Simulation summary

1. amorphous Ga2O3, Ga atom (neighbours O at 1.88, 1.89 and 1.90 Å; nearest metal Ga at 3.03 Å; 2.27 Å from the defect) with the most spin in its sphere at an O vacancy holding one H (charge 0; as H on metal; the missing O was bonded to 3 Ga; nearest metals Ga at 1.9 Å, Ga at 2.1 Å, Ga at 2.3 Å, Ga at 3.1 Å and Ga at 3.1 Å): HSE06 on r2SCAN geometries (remark: a learned potential made the glass; this form is never the stable one in HSE06) s-projected atomic spin population (PAW sphere) 0.191 electrons, atomic p spin population (PAW sphere) 0.097 electrons, spin-up minus spin-down d occupation in the atom's PAW sphere 0.011 electrons
2. amorphous In2O3, O atom (bonded to 3 In; 3.85 Å from the defect) at an O vacancy (charge 0; the missing O was bonded to 3 In; nearest metals In at 1.9 Å, In at 2.0 Å, In at 2.3 Å, In at 2.5 Å and In at 3.4 Å): r2SCAN meta-GGA (remark: such values missed their lab check; a learned potential made the glass; it may ionize in a larger cell; includes a lasting rearrangement of the glass) ¹⁷O C_Q 3.81 MHz, η (EFG) 0.53
3. non-crystalline Ga-Zn oxide of metal composition Ga:Zn = 1:1, O atom (bonded to 1 Ga and 2 Zn; 3.27 Å from the defect) at an O vacancy (charge +2; the missing O was bonded to 3 Ga; nearest metals Ga at 1.8 Å, Ga at 1.8 Å, Ga at 2.3 Å, Zn at 3.3 Å and Zn at 3.4 Å): r2SCAN meta-GGA (remark: such values missed their lab check; a learned potential made the glass; includes a lasting rearrangement of the glass) ¹⁷O C_Q 4.37 MHz, η (EFG) 0.23
4. reaction Ni(CH2CHCH2)(Cp)* → Ni(CH2CCH2)(Cp)* + H* on Ni-terminated δ-Ni2Si(100) (axes b < a < c) precovered with 4.8 I per nm², 1.05 nm² of surface per periodic cell: rev-vdW-DF2 (remark: this method missed its lab check on clean surfaces' barriers; the barrier may be too high, as the path starts above the reactants' lowest state; the layer rearranges into a higher form than its reference, and a lower one may exist; a lower path may have been missed) forward activation barrier from the adsorbed reactant 1.12 eV
5. non-crystalline In-Ga oxide of metal composition In:Ga = 2:1, O atom (bonded to 2 In and 1 Ga; 2.91 Å from the defect) at an O vacancy holding two H (charge 0; as two H on metals; the missing O was bonded to 2 In and 2 Ga; nearest metals Ga at 2.0 Å, Ga at 2.0 Å, In at 2.6 Å, In at 2.6 Å and Ga at 3.5 Å): LAK on r2SCAN geometries (remark: such values missed their lab check; a learned potential made the glass) ¹⁷O C_Q 4.88 MHz
6. non-crystalline Ga-Zn oxide of metal composition Ga:Zn = 5:1, Ga atom (with a share of the trapped electrons; neighbours O at 1.84, 1.84 and 1.87 Å; nearest metal Ga at 2.39 Å; 1.76 Å from the defect) at an O vacancy with one H 2.2 Å away (charge -1; as H on metal; the missing O was bonded to 2 Ga and 1 Zn; the metals nearest to the vacant site are Ga at 1.6 Å, Ga at 1.7 Å, Zn at 2.4 Å, Ga at 3.0 Å and Ga at 3.1 Å): LAK on r2SCAN geometries (remark: such values missed their lab check; a learned potential made the glass; metals trap two of the electrons) nuclear quadrupole coupling constant C_Q of ⁷¹Ga -14.0 MHz, η (EFG) 0.56
7. α-cristobalite SiO2(101) with 4.9 single silanols per nm², surface O atom (bonded to Si, and to Ti of the adsorbate; 0.3 Å below the adsorbate-free surface's top heavy atom) beside the adsorbed product of the step O-Ti(C5H5)(NMe2)2* + O3 → O-Ti(NMe2)2(C5H5O3)* (earlier: TiCp(NMe2)3 binds at O-H and loses NMe2 as HNMe2), coverage 0.61 per nm²: r2SCAN+rVV10 (remark: the product may have lower forms) bonded O–Si distance 1.61 Å, O–Ti(ads) bond length 1.84 Å
8. alpha-aluminum oxide in R-3c, complex formed by carbon on the aluminum site and gallium on the aluminum site, charge 0, spin 1/2, about C1 symmetry, nucleus: O with 1 C at 1.39 Å and 3 Al at 1.97 to 2.18 Å, 1.39 Å from the atom with the most spin: HSE06 hybrid DFT (remark: this charge is never the stable one) ¹⁷O principal hyperfine coupling constant (smallest in magnitude) 0.71 MHz, ¹⁷O A-tensor eigenvalue of intermediate magnitude -2.22 MHz, principal component of A(¹⁷O) with the largest absolute value -42.0 MHz, A_iso^core(¹⁷O) 8.24 MHz
9. Al3Ru2 in I4/mmm, boron trapped by the ruthenium vacancy, B coordinated by 4 Ru + 1 Al, with an Al_Ru antisite, including the vacancy formation energy, μ_B from α-rhombohedral B, μ_Ru of elemental Ru: PBEsol on rescaled r2SCAN geometries (remark: not checked against measurements) E_sol (no ZPE) 2.10 eV
10. amorphous oxide with a metal composition of In:Ga:Zn = 1:3:6, O atom (bonded to 4 Zn; 3.52 Å from the defect) at an O vacancy holding one H (charge -1; as H on metal; the missing O was bonded to 3 In and 1 Zn; nearest metals In at 2.1 Å, Zn at 2.3 Å, In at 2.4 Å, In at 2.4 Å and In at 3.1 Å): r2SCAN meta-GGA (remark: not checked against measurements; a learned potential made the glass; it may ionize in a larger cell; metals trap two of the electrons, and in HSE06 such forms are almost never as stable as charge +1; without the cell's charged background, about 0.2 eV higher per unit of positive charge; with the core hole its sign may differ) initial-state contribution to the O 1s binding energy shift from the average over O atoms in the defect-free film 0.04 eV, initial-state ΔBE(O 1s) vs. the same atom without the defect 0.20 eV
11. scandium trialuminide in Pm-3m, Cu₃Au-type, simple shear on the (001) plane in the [100] direction, other stress components relaxed: DFT (PBEsol) (remark: past the first instability in r2SCAN) τ_true(γ = 24.5%) 10.2 GPa, τ_true(γ = 28%) 10.6 GPa, τ_true(γ = 28.9%) 10.6 GPa
12. AlI3 adsorbed on Al/Ni-terminated NiAl(110) precovered with 8.5 CO per nm², 0.94 nm² cell: r2SCAN+rVV10//rev-vdW-DF2 (remark: the same calculation in rev-vdW-DF2 missed its lab check on clean surfaces) E_ad (negative = bound) -0.62 eV
13. adsorbate-free Y2O3(111) (bixbyite), reaction YCl3(PEt3)* + 3 H* (on O) → Y vacancy holding 3 H + YCl3(PEt3)(g) at a top Y atom (originally bonded to 5 O), simulation cell with a 1.94 nm² cross-section parallel to the surface: HSE06-D3(BJ)//r2SCAN+rVV10 (remark: not checked against measurements; a state may be metastable) desorption energy of the etching product 6.95 eV
14. bcc Mo(001)/O/bcc Mo(001) junction with 45.3 O atoms per nm², listed in order from bottom to top, close-packed rows aligned in plane: RPBE (remark: the same calculation in r2SCAN missed its lab check; an idealized interface; a lower structure may exist) minimum work of separation 0.78 J/m²
15. N interstitial near the SiO2/Si(001) interface (model 2), d = 1.3 Å into Si from interface 1, 3-fold Si coordination for q = +1, 3-fold for q = -1: HSE06 hybrid DFT (remark: one site in one model; includes a wider rearrangement of the stack; the defect moves or rebonds away from this site; this method missed its lab check) Hubbard U of the defect level, U_eff, with q = 0 as the middle charge state -0.03 eV
16. bare Ag(111), ordered monolayer of the thiol C7H8S (R-SH → RS* + ½ H2, R = benzyl), 3.47 molecules per nm², 1 per cell: r2SCAN+rVV10 on rev-vdW-DF2 geometries (remark: this kind of calculation missed its lab check; without the metal adatoms that real thiolates bind; such changes were mostly too negative) WF shift vs. uncoated substrate -0.85 eV
17. [Ru(HO2)3(H2O)3]⁺(aq), distorted octahedral, singlet, ligand bound by 3 O, protonated at O ×3; ligand, in any protonation state: peroxide: B3LYP-D4/C-PCM with no outer waters (remark: a structure keeps a stray imaginary mode) length of the shortest bond between Ru and the ligand's O 1.838 Å, longest Ru–O(ligand) bond length 1.881 Å, d_min(Ru–OH2) 2.102 Å, longest Ru–O(H2O) bond 2.241 Å
18. bare monoclinic-phase HfO2 (-111) substrate, surface Hf atom (bonded to 6 O, and to Cl of the adsorbate; 1.4 Å below the adsorbate-free surface's top heavy atom) beside intact adsorbed Cl2, at a coverage of 0.76/nm²: HSE06 ΔSCF on r2SCAN+rVV10 geometries (remark: its lab check passed, but had no case like this; its calibration, in a metal, may not carry over; at best metastable, as a reacted form is lower; less sure for a transition metal in a compound) BE(Hf 4f7/2) relative to E_vac of the surface prior to adsorption (single-line experimental calibration) 21.61 eV
19. gaseous ZrI, name: zirconium monoiodide: binary-encounter-Bethe (BEB) theory on G0W0 levels//ωB97X-D3(BJ) (remark: not checked against measurements; a ground state's spin is unsure) total ionisation cross section σ_ion for 8 eV electrons 0.621 Å², total ionisation cross section σ_ion for 10 eV electrons 1.94 Å², total ionisation cross section σ_ion for 12 eV electrons 4.08 Å², total ionisation cross section σ_ion for 15 eV electrons 6.74 Å², total ionisation cross section σ_ion for 20 eV electrons 9.61 Å², total ionisation cross section σ_ion for 30 eV electrons 12.4 Å²
20. non-crystalline Ga-Zn oxide of metal composition Ga:Zn = 2:1, O atom (neighbours Ga at 1.86 Å (which has 3 O), Ga at 1.87 Å (4 O), Ga at 2.06 Å (5 O); 2.69 Å from the defect) at an O vacancy with one H 3.6 Å away (charge 0; as H on metal; the missing O was bonded to 2 Ga and 1 Zn; the metals nearest to the vacant site are Ga at 1.6 Å, Ga at 1.8 Å, Zn at 2.1 Å, Ga at 3.2 Å and Ga at 3.3 Å): r2SCAN meta-GGA (remark: not checked against measurements; a learned potential made the glass; this form is never the stable one in HSE06) ¹⁷O isotropic hfcc -50.3 MHz, smallest-magnitude ¹⁷O A-tensor principal component -36.1 MHz, ¹⁷O hyperfine tensor eigenvalue of second-largest magnitude -36.7 MHz, largest-magnitude ¹⁷O A-tensor principal component -78.0 MHz
21. O vacancy near the interface of a Hf0.5Zr0.5O2 and SiO2 bilayer on Si(001), Hf0.5Zr0.5O2 outermost, 3.6 Å into the amorphous Hf0.5Zr0.5O2 from interface 2, the first interface of SiO2 with Hf0.5Zr0.5O2, at a site bonded to 1 Hf + 3 Zr: HSE06 hybrid DFT (remark: one site in one model; a metastable level; a nearby site is lower; a lower state of another sort isn't counted; this method missed its lab check; includes rebonding) charge transition level above the Si VBM for +1 → 0, at the fixed geometry of the initial charge state 1.52 eV, energy gained by relaxing the defect in charge state 0 from the geometry of charge state +1 0.84 eV, configuration-coordinate difference ΔQ between the +1 and 0 charge states 6.0 amu^½ Å
22. ScAl in Pm-3m, free-standing 1.08 nm diameter [100] nanowire, 16 atoms per repeat, as Al8Sc8: PBEsol on rescaled r2SCAN geometries (remark: functionals differ widely on its moments; its moments gain little, and may vanish with more k-points) DOS at E_F 0.875 states/(eV atom)
23. 2H-tungsten disulfide, complex formed by carbon on the sulfur site and a tungsten monovacancy, 2H polytype, at the measured lattice, charge -2, C1 symmetry, local vibrational mode: the highest of 4: r2SCAN meta-GGA Δω_harm (¹²C→¹³C at defect C) -27.3 1/cm
24. amorphous oxide with a metal composition of In:Ga:Zn = 1:1:4, O atom (bonded to 1 Ga and 3 Zn; to 1 Ga and 2 Zn without the defect; 2.41 Å from the defect) at an O vacancy with one H 3.4 Å away (charge -1; as H on metal; the missing O was bonded to 1 Ga and 2 Zn; the metals nearest to the vacant site are Zn at 1.6 Å, Zn at 1.7 Å, Zn at 2.1 Å, Zn at 2.2 Å and Zn at 3.3 Å): HSE06 on r2SCAN geometries (remark: such values missed their lab check; a learned potential made the glass; it may ionize in a larger cell; metals trap two of the electrons, and in HSE06 such forms are almost never as stable as charge +1; includes a lasting rearrangement of the glass) ¹⁷O C_Q 2.14 MHz
25. Mg substituting for Hf in a stack of a-HfO2 and a-SiO2 between TiN(001) electrodes, with 1.7 extra O per nm², interface 1 (electrode/a-HfO2), 2.5 Å from the electrode's outer plane, site bound to 1 N + 6 O, 8.6×10¹³ /cm²: DFT (PBEsol) (remark: one site in one model) number of electrons donated to the metal gate by the defect, Bader partitioning -0.79, q_B(Mg), the net Bader charge 1.73 e
26. P substituting for Mo at the coincidence interface of tetragonal MoSi2(110) with N-terminated WC-type TaN(0001), one solute atom per 0.71 nm², matched at 4:9 surface cells, rotated by 0.1°, TaN strained by 2.8% and 2.5%: r2SCAN meta-GGA (remark: not checked against measurements; an idealized interface, with no sites tried inside the TaN; the solute relaxes over 1 Å off that site) segregation energy at the most stable site, relative to a substitutional site in bulk MoSi2 (negative = favorable segregation) -5.42 eV
27. the aqueous cleavage of the Si-O bond of Si(CH3)2-O in the ring Si(CH3)2O(SiH2O)3 (a cluster model of a low-k organosilicate) by water (helped by H3PO4), 3 further explicit waters, etchant at 1 mol/L, direct path with no adduct: PBE0-D3(BJ)/SMD//B3LYP-D4 (remark: this method missed its lab check; the change with temperature is unreliable) log₁₀(k_TST/s⁻¹) per bond (80 °C, [etchant] = 1 M) -4.2, log₁₀(k_TST/s⁻¹) per bond (160 °C, [etchant] = 1 M) -2.9
28. 4H-silicon carbide, complex formed by scandium on the silicon site and oxygen at an interstitial site, 4H polytype, charge -1, on the Si site with 4 C at 1.88 to 1.89 Å and the C site with 4 Si at 1.89 Å, atom: C with 1 O at 1.41 Å, 2 Si at 1.79 Å and 1 Sc at 2.16 Å, 1.4 Å from the defect: r2SCAN meta-GGA ground-state q_Bader(C) -1.35 e, shift in the QTAIM atomic charge of C from its value in the defect-free crystal 1.38 e
29. titanium diboride in P6/mmm, vacancy-mediated osmium diffusion, Ti-site substitutional–vacancy pair, vacancy also on the Ti site: PBEsol on r2SCAN geometries (remark: not checked against measurements; activation energies built on it missed their lab check) in-plane migration barrier, (001) plane 6.19 eV, upper bound on the migration barrier for three-dimensional diffusion 9.17 eV, highest saddle-point energy for solute jumps, relative to the most stable solute–vacancy pair 6.19 eV
30. a 3-atom Nb cluster on Ti(0001), lowest form found, unreacted with the surface: r2SCAN+rVV10 (remark: this method missed its lab check; the slab's magnetism may be an artefact) E_b = [n E_adatom/slab − E_cluster/slab − (n − 1) E_slab]/n 0.58 eV, E_detach (one atom to an isolated adatom) 1.05 eV, formation energy per atom relative to the bulk metal 0.99 eV, average binding energy per atom of the supported cluster, free-atom reference (positive = bound) 5.77 eV
31. amorphous InGaZnO4 with 6.9 OH per nm², band of the Ga-O stretch of OH bonded to Ga and Hf (mixed with the Hf-O stretch of OH bonded to Ga and Hf; one mode per cell) at the reacting site after the step O-HfCl3* + H2O → O-HfCl2(OH)* + HCl (earlier: HfCl4 binds at O-H and loses Cl as HCl), 1.2 nm² cell: r2SCAN+rVV10 (remark: one small patch, and a learned potential made the glass; other bonds also changed, which the equation doesn't show; the product may have lower forms) mean length of the bonds involved in the stretch 1.977 Å, longitudinal interatomic force constant (Cartesian IFC) of the bond 5.7 eV/Å²
32. wurtzite zinc oxide in P63mc, arsenic on the oxygen site, overall spin moment 2 μB when the defect charge is +1, 1 μB when it is 0: HISS (remark: the carrier changes its orbital on the way; from an extrapolated curve; such barriers missed their lab check, and real ones can be far lower) classical electron-capture energy barrier from the crossing of the configuration-coordinate curves, initial charge +1 0.22 eV, classical thermal barrier for hole capture from the 1D configuration-coordinate model, starting charge state 0 0.49 eV